First-principles data

gas-phase reaction Fe(dmap)3 → Fe(dmap)2 + dmap, dmap: 1-dimethylamino-2-propoxo / a collision-limit estimate on ωB97M(2)//PBE0-D3(BJ) (remark: not checked against measurements; a ground state's spin is unsure) / log10 of the upper limit to the high-pressure-limit rate constant (s⁻¹) at 200 °C: -7.9 / log10 of the upper limit to the high-pressure-limit rate constant (s⁻¹) at 300 °C: -2.7 / log10 of the upper limit to the high-pressure-limit rate constant (s⁻¹) at 400 °C: 0.9
gas-phase reaction Ir(iPr-amd)(chd) → Ir(iPr-amd) + chd, chd: 1,3-cyclohexadiene, iPr-amd: N,N'-diisopropylacetamidinato / a collision-limit estimate on r²SCAN-D4//PBE0-D3(BJ) (remark: not checked against measurements) / log10 of the upper limit to the high-pressure-limit rate constant (s⁻¹) at 200 °C: -25.4 / log10 of the upper limit to the high-pressure-limit rate constant (s⁻¹) at 300 °C: -17.4 / log10 of the upper limit to the high-pressure-limit rate constant (s⁻¹) at 400 °C: -11.8
gas-phase reaction ZrF4(NMe3) → ZrF4 + NMe3 / a collision-limit estimate on PBE0-D3(BJ) (remark: not checked against measurements) / log10 of the upper limit to the high-pressure-limit rate constant (s⁻¹) at 200 °C: 7.1 / log10 of the upper limit to the high-pressure-limit rate constant (s⁻¹) at 300 °C: 9.0 / log10 of the upper limit to the high-pressure-limit rate constant (s⁻¹) at 400 °C: 10.4
gas-phase reaction GeH3(NH2) → GeH2(NH2) + H / a collision-limit estimate on PBE0-D3(BJ) (remark: not checked against measurements) / log10 of the upper limit to the high-pressure-limit rate constant (s⁻¹) at 200 °C: -19.2 / log10 of the upper limit to the high-pressure-limit rate constant (s⁻¹) at 300 °C: -12.9 / log10 of the upper limit to the high-pressure-limit rate constant (s⁻¹) at 400 °C: -8.5
gas-phase reaction Co(acac)(C4H6) → Co(C4H6) + acac, C4H6: butadiene, acac: acetylacetonato / a collision-limit estimate on ωB97M(2)//PBE0-D3(BJ) (remark: not checked against measurements; a ground state's spin is unsure) / log10 of the upper limit to the high-pressure-limit rate constant (s⁻¹) at 200 °C: -29.8 / log10 of the upper limit to the high-pressure-limit rate constant (s⁻¹) at 300 °C: -21.0 / log10 of the upper limit to the high-pressure-limit rate constant (s⁻¹) at 400 °C: -14.8
the gas-phase reaction SbH2(NEtMe) → SbH2 + NEtMe / a collision-limit estimate on r²SCAN-D4//PBE0-D3(BJ) (remark: not checked against measurements) / log10 of the upper limit to the high-pressure-limit rate constant (s⁻¹) at 200 °C: -0.6 / log10 of the upper limit to the high-pressure-limit rate constant (s⁻¹) at 300 °C: 2.7 / log10 of the upper limit to the high-pressure-limit rate constant (s⁻¹) at 400 °C: 5.1
gas-phase reaction Cu(nacnac)2 → Cu(nacnac) + nacnac, nacnac: N,N'-dimethyl-2,4-pentanediiminato / a collision-limit estimate on ωB97M-V//PBE0-D3(BJ) (remark: not checked against measurements) / log10 of the upper limit to the high-pressure-limit rate constant (s⁻¹) at 200 °C: -6.5 / log10 of the upper limit to the high-pressure-limit rate constant (s⁻¹) at 300 °C: -1.6 / log10 of the upper limit to the high-pressure-limit rate constant (s⁻¹) at 400 °C: 1.8
gas-phase reaction TiCl2(OiPr)2 → TiCl(OiPr)2 + Cl / a collision-limit estimate on PBE0-D3(BJ) (remark: not checked against measurements) / log10 of the upper limit to the high-pressure-limit rate constant (s⁻¹) at 200 °C: -27.1 / log10 of the upper limit to the high-pressure-limit rate constant (s⁻¹) at 300 °C: -19.3 / log10 of the upper limit to the high-pressure-limit rate constant (s⁻¹) at 400 °C: -13.9